DFT results

Task: estimate the PBEsol result for Ti₂OS₂ (11-20) (#187) (thickness t = 8.4 Å).
Answer: surface energy 0.99 J/m²

Task: estimate the r2SCAN+D3(BJ)-ATM result for chalcopyrite CdGeAs₂ (110) (#122) (thickness t = 4.2 Å).
Answer: surface energy 0.58 J/m²

Q: What does SevenNet-l3i5 (machine-learned potential) give for wurtzite CdTe (10-10) (thickness t = 8.1 Å)?
A: The surface energy is 0.16 J/m².

Task: estimate the MACE-MPA-0+D3(BJ) (machine-learned potential) result for NbP (110) (#109) (thickness t = 7.1 Å).
Answer: surface energy 2.67 J/m²

Q: What does PET-OMat-S (machine-learned potential) give for ordered Sc₀.₇₅Al₀.₂₅N (100) (#139) (thickness t = 11.0 Å)?
A: The surface energy is 1.05 J/m².

Task: estimate the CHGNet 0.3.0 (machine-learned potential) result for zircon-type GdVO₄ (110) (thickness t = 10.3 Å).
Answer: surface energy 0.56 J/m²

Task: estimate the PET-OMat-S (machine-learned potential) result for ordered Ta₀.₅Nb₀.₅P₂ (010) (#8) (thickness t = 6.6 Å).
Answer: surface energy 1.67 J/m²

Task: estimate the vdW-DF2 result for ordered Sn₀.₅Ge₀.₅O₂ (010) (#65) (thickness t = 13.3 Å) (remark: doubtful: it includes the strain energy of another functional's geometry).
Answer: surface energy 0.92 J/m²

Task: estimate the PBE result for YSc₂In₂N₅ (010) (#44) (thickness t = 6.9 Å) (remark: doubtful: it includes the strain energy of another functional's geometry).
Answer: surface energy 0.92 J/m²

Q: What does PET-MAD-S 1.6+D3(BJ) (machine-learned potential) give for ZnTe (110) (thickness t = 6.6 Å)?
A: The surface energy is 0.51 J/m².
When the (110) surface of ZnTe (F-43m) is measured, the surface energy is 0.56 J/m² ((110) face, fracture energy, fracture experiments).

Q: What does r2SCAN give for ZrGeTe₄ (110) (#36) (thickness t = 11.5 Å) (remark: doubtful: it includes the strain energy of another functional's geometry)?
A: The surface energy is 0.58 J/m².

Task: estimate the PBE result for the (100) surface of α-ZrSi (Pnma) (14.0 Å film).
Answer: surface energy 2.33 J/m²

Task: estimate the revPBE result for the (100) surface of TiNbO4 (I-4m2) (5.9 Å film) (remark: doubtful: it includes the strain energy of another functional's geometry).
Answer: surface energy 0.57 J/m²

Q: What does PBEsol give for the (100) surface of Pb2SSe (Pmn21) (6.4 Å film)?
A: The surface energy is 0.51 J/m².

Task: estimate the PBE result for a (010)-oriented surface of zuktamrurite (FeP₂) (thickness t = 8.4 Å) (remark: doubtful: it includes the strain energy of another functional's geometry).
Answer: surface energy 1.76 J/m²

Task: estimate the PBEsol+D3(BJ) result for Mg₂ZnO₃ (100) (#11) (thickness t = 15.3 Å) (remark: doubtful: it includes the strain energy of another functional's geometry).
Answer: surface energy 3.73 J/m²

Task: estimate the PBEsol result for full-Heusler CrRu₂Si (110) (thickness t = 6.2 Å) (remark: not the ground state).
Answer: surface energy 2.68 J/m²

Task: estimate the PBE result for the (110) surface of FeSbO4 (I41md) (9.4 Å film).
Answer: surface energy 0.73 J/m²

Task: estimate the PBEsol result for Ge₂SiN₄ (010) (#11) (thickness t = 6.0 Å).
Answer: surface energy 2.28 J/m²

Q: What does PBEsol give for the (11-20) surface of Hg2AsI (R3m) (4.5 Å film)?
A: The surface energy is 0.08 J/m².

Q: What does PBEsol give for the (100) surface of Al3P2As (Imm2) (5.9 Å film)?
A: The surface energy is 0.98 J/m².

Q: What does PBE give for the (0001) surface of hcp Pd (P63/mmc) (6.8 Å film)?
A: The surface energy is 1.25 J/m².
When Pd (fcc, Fm-3m) is measured, the mean surface energy is 2.1 J/m².

Q: What does PW91 give for a (001)-oriented surface of ferrite (Fe) (thickness t = 9.9 Å) (remark: doubtful: it includes the strain energy of another functional's geometry)?
A: The surface energy is 2.55 J/m².
When Fe (Im-3m) is measured, the mean surface energy is 2 J/m² (rounded value).

Task: estimate the MEAM (force field) result for CoPd (100) (#59) (thickness t = 5.3 Å).
Answer: surface energy 2.02 J/m²

Task: estimate the PBE result for ordered Sn₀.₅Si₀.₅O₂ (100) (#5) (thickness t = 5.0 Å).
Answer: surface energy 1.21 J/m²

Q: What does EAM (force field) give for D023 ZrAl₃ (100) (#139) (thickness t = 4.0 Å)?
A: The surface energy is 1.09 J/m².

Task: estimate the LDA result for 2H-ZnS (10-10) (thickness t = 6.7 Å) (remark: doubtful: it includes the strain energy of another functional's geometry).
Answer: surface energy 0.65 J/m²

Task: estimate the PBE result for GaP (110) (thickness t = 7.8 Å).
Answer: surface energy 0.74 J/m²
As measured, the (110) surface of GaP (F-43m) has a surface energy of 1.5 J/m² (single crystal, (110) face, indentation bend fracture).

Q: What does PBEsol give for Ir₂Co (100) (#71) (thickness t = 6.7 Å)?
A: The surface energy is 3.14 J/m².

Q: What does PBEsol give for ordered Ga₀.₈Al₀.₂P₀.₈As₀.₂ (100) (#44) (thickness t = 7.8 Å)?
A: The surface energy is 0.85 J/m².

Q: What does EAM (force field) give for TiW₄ (0001) (#166) (thickness t = 13.8 Å)?
A: The surface energy is 3.30 J/m².

Task: estimate the PET-MAD-S 1.6 (machine-learned potential) result for Al (111) (thickness t = 4.7 Å).
Answer: surface energy 0.89 J/m²
Experimentally, Al (Fm-3m) has a mean surface energy of 0.98 J/m² (solid-vapor surface).